According to HSE06 hybrid DFT, O interstitial in an amorphous Ga-Zn mixed oxide (Ga:Zn = 1:5 by moles of metal) (site-averaged value) (remark: a learned potential made the glass; not checked against measurements; it may sooner change its charge at most sites; a lower hop is often missed) has a lowest single-hop barrier (charge 0, the O-O bond passes to another pair of O) of 1.51 eV. According to r2SCAN-D4/SMD//B3LYP-D4 with no outer waters, the aqueous conversion of [Cd(C2H7NO)2(H2O)2]²⁺ (distorted octahedral, singlet, ligand bound by 2 alcohol OH and 2 amine N, protonated at coordinated alcohol O ×2) to [Cd(C2H7NO)2(H2O)]²⁺ (square pyramidal, singlet, ligand bound by 2 alcohol OH and 2 amine N, protonated at coordinated alcohol O ×2) (balanced by liquid water; ligand, in any protonation state: ethanolamine) (remark: not checked against measurements) has a standard Gibbs energy change at 25 °C of 8.1 kJ/mol. According to transition-state theory with Eckart tunneling on PW6B95-D3(BJ)//ωB97X-D3(BJ), the gas-phase reaction Ti(CH3)Cl3 + N2H4 → Ti(NH2NH)(CH3)Cl2 + HCl (remark: the same calculation in ωB97M-V missed its lab check on rates) has a log10 rate constant (cm3 molecule-1 s-1, 100 °C, high-P limit) of -16.1, a log10 rate constant (cm3 molecule-1 s-1, 200 °C, high-P limit) of -15.8, a log10 rate constant (cm3 molecule-1 s-1, 300 °C, high-P limit) of -15.5 and a log10 rate constant (cm3 molecule-1 s-1, 400 °C, high-P limit) of -15.3. At the B2GP-PLYP-D3(BJ)//ωB97X-D3(BJ) level, the gas-phase ion-pair formation e⁻ + Ru(NMe2)2 → Ru(NMe2)⁻ + NMe2⁺ (rearranged) + e⁻ (remark: not checked against measurements) shows a thermochemical onset at 0 K of 8.17 eV. According to HSE06-D3(BJ)//r2SCAN+rVV10, the reaction O-AlBr2* + NH3 → O-AlBr(NH2)* + HBr (co-reactant's ligand exchange; following O-H* + AlBr3 → O-AlBr2* + HBr; the grafted Al is bonded to one O and one OH of the surface) on (101) surface of α-cristobalite SiO2 with 4.9 Q³ silanols per nm² (simulation box cross-sectional area: 1.63 nm2) (remark: not checked against measurements; includes a rearrangement of the surface) has a reactant adsorption energy (negative if bound) of -1.25 eV. According to ωB97M-V/SMD//B3LYP-D4 with 12 explicit outer waters, the aqueous half-reaction [VOF(OH)2] + H2O + e⁻ ⇌ [VOF(OH)2(H2O)]⁻ (remark: the method's mean absolute error on like measurements is 0.19 V; a species often fell apart among outer waters) has a standard reduction potential vs. SHE of 0.79 V. At the DD-r2SCAN level, the Mg-vacancy pair (Mg_Hf–Vac_O) in monoclinic HfO2 (at the O site with 4 Hf neighbors (average distance 2.20 Å), spin moment 1 μB in the -1 charge state and 0 μB in the -2 charge state, with the -1 charge state in a metastable structure) shows an offset ΔQ of the potential energy curve minima for charge states -1 and -2 of 2.87 amu^½ Å and a largest atom displacement on changing charge state, -1/-2 of 0.11 Å. At the r2SCAN meta-GGA level, Ca diffusing by the vacancy mechanism in Nb4N3 (space group #139) (Nb sublattice, paired with V_Nb, rich limits at the elemental references or the onset of spontaneous vacancy formation, other compounds not considered) (remark: this method missed its lab check; diffusion in real samples may be far faster) shows an activation energy for diffusion including vacancy formation in the niobium-rich limit of 5.10 eV and an activation energy for diffusion including vacancy formation in the nitrogen-rich limit of 3.47 eV. According to HSE06 on r2SCAN geometries, an O atom (bonded to 1 Ga and 2 Zn; 3.45 Å from the defect) at an O vacancy (charge +2; the missing O was bonded to 2 Ga and 2 Zn; nearest metals Ga at 2.1 Å, Ga at 2.3 Å, Zn at 2.4 Å, Zn at 2.7 Å and Ga at 3.6 Å) in amorphous Ga-Zn-O with Ga:Zn = 2:1 (remark: such values missed their lab check; a learned potential made the glass) has an oxygen-17 quadrupolar coupling C_Q of 5.24 MHz. At the HSE06+D3(BJ) level, an O vacancy near the a-Al2O3/monolayer-WSe2 interface (a-Al2O3 side, 4.1 Å from interface 1, site with 4 Al nearest neighbors) (remark: one site in one model; a metastable level; this method missed its lab check) shows a trap level E_t(+1/0) measured from E_V of the WSe2 monolayer of 1.65 eV, a (+1/0) transition level below the conduction band minimum of monolayer WSe2 of 0.10 eV, a (+1/0) charge transition level above the VBM of amorphous Al2O3 of 3.99 eV and a trap level (+1/0) below E_C of a-Al2O3 of 1.45 eV. At the ωB97M-V//ωB97X-D3(BJ) level, the homogeneous gas-phase step Rh(Me-amd)(CO)2 + CH3 ⟶ Rh(CH3NC(CH3)NCH2)(CO)2 + CH4, with Me-amd = N,N'-dimethylacetamidinate (Me-amd: N,N'-dimethylacetamidinate) shows a κ_Eck at 100 °C for the highest-lying TS of 5.1, a κ_Eck at 200 °C for the highest-lying TS of 2.7, a κ_Eck at 300 °C for the highest-lying TS of 1.9 and a κ_Eck at 400 °C for the highest-lying TS of 1.6. According to harmonic transition-state theory on optB88-vdW//rev-vdW-DF2, Si3H8* → SiH3SiH2SiH2* + H* on the Ni-terminated (100) surface of δ-Ni2Si (b < a < c setting) with 2.9 PF3/nm² preadsorbed (slab area 1.05 × 10⁻¹⁴ cm² per cell) (remark: the same calculation in rev-vdW-DF2 missed its lab check on clean surfaces' barriers; the layer rearranges into a higher form than its reference, and a lower one may exist; an adsorbate has partly split) has a log10 of the site-normalized backward rate constant in s⁻¹ at unit coverages, 300 °C of 11.8. At the HSE06 hybrid DFT level, a Co atom occupying a Zr lattice site (Co_Zr) in monoclinic ZrO2 (space group #14) (charge +1, spin 2, about C1 symmetry, nucleus: O with 1 Co at 1.92 Å and 2 Zr at 2.08 to 2.09 Å, 1.92 Å from the atom with the most spin) (remark: a lower, rearranged state exists; the ground state is unsure) shows an integrated p spin density inside the atomic PAW sphere of -0.124 electrons. At the RPBE//r2SCAN+rVV10 level, the ligand transfer F* + Al(C2H5)3 → C2H5* + AlF(C2H5)2, which hands C2H5 to a top Al atom (originally bonded to 3 O and 3 F) on fluorinated α-Al2O3(0001), with 15.3 F per nm² (1.37 nm² cell) (remark: not checked against measurements; a surface atom is also pulled from its site; the product has a lower form) shows an energy of reaction between the separated reactants and the separated products of 1.26 eV and a ΔE_des of the gaseous product of 0.53 eV. At the harmonic transition-state theory on r2SCAN+rVV10//rev-vdW-DF2 level, the reaction Ir(cod)(Cp)* → Ir(cyclo[CCH2CH2CHCHCH2CH2CH])(Cp)* + H* on Ir(211) precovered with 7.7 NH per nm² (1.82 nm² cell, cod: 1,5-cyclooctadiene) (remark: the same calculation in rev-vdW-DF2 missed its lab check on clean surfaces' barriers; any barrier to entering the layer is left out; may be too fast, as any rise to the separated fragments isn't counted) shows a log10 of the reactive sticking coefficient at 300 °C, neglecting site blocking by the layer of -0.9. At the DLPNO-CCSD(T)/CBS//B3LYP-D4 plus ωB97M-V/SMD solvation level, the aqueous cleavage of the Si-O bond of Si(OSiH3)(OH)2-OSiH3 (a cluster model of SiO2) by water (2 further explicit waters, in pure water, associative path) (remark: this method missed its lab check; in ωB97M-V/SMD it lies below a neighboring minimum, so is no barrier from that side) shows a relative free energy of the second transition structure (H transfer) at 25 °C, with the sum of the isolated reactants set to zero of 100.4 kJ/mol and a Gibbs free energy of the third transition state (Si–O cleavage with 2 H transfers) relative to the separated reactants at 25 °C of 102.6 kJ/mol.